Calculated properties

Compound  Symmetry  System  Method  Result
Au-Cu-Ni compound Au5CuNi3  Fmm2, No. 42  -  EAM (force field)  cell volume per atom 14.6 Å³/atom
HfTa2N  P4/nmm  (100) surface, 9.8 Å film  r2SCAN  work function 3.64 eV